DFT results

gas-phase reaction Ti(OSiMe3)4 → Ti(OSiMe3)3 + OSiMe3
functional: PBE0-D3(BJ)
Ti-O distance to the leaving ligand in the reactant: 1.796 Å
total Wiberg-Mayer bond order to the leaving ligand: 0.95
relaxed force constant of the bond that breaks: 368 N/m
Bader charge on the leaving ligand in the reactant: -0.59 e
electronic dissociation energy to unrelaxed fragments: 521 kJ/mol

gas-phase reaction Ti(NMe2)3(OtBu) → Ti(NMe2)3 + OtBu
functional: PBE0-D3(BJ)
Ti-O distance to the leaving ligand in the reactant: 1.802 Å
total Wiberg-Mayer bond order to the leaving ligand: 0.92
relaxed force constant of the bond that breaks: 335 N/m
Bader charge on the leaving ligand in the reactant: -0.62 e
electronic dissociation energy to unrelaxed fragments: 481 kJ/mol

gas-phase reaction Ti(CF3)(OMe)3 → Ti(CF3)(OMe)2 + OMe
functional: PBE0-D3(BJ)
Ti-O distance to the leaving ligand in the reactant: 1.765 Å
total Wiberg-Mayer bond order to the leaving ligand: 1.05
relaxed force constant of the bond that breaks: 404 N/m
Bader charge on the leaving ligand in the reactant: -0.55 e
electronic dissociation energy to unrelaxed fragments: 459 kJ/mol

gas-phase reaction TiBr(OMe)3 → TiBr(OMe)2 + OMe
functional: PBE0-D3(BJ)
Ti-O distance to the leaving ligand in the reactant: 1.767 Å
total Wiberg-Mayer bond order to the leaving ligand: 1.05
relaxed force constant of the bond that breaks: 384 N/m
Bader charge on the leaving ligand in the reactant: -0.54 e
electronic dissociation energy to unrelaxed fragments: 440 kJ/mol